Computed values

We ran HSE06 on PtIn₁₂V₃O₂₈ (P1, no. 1) and found that its calculated bandgap energy is 1.34 eV.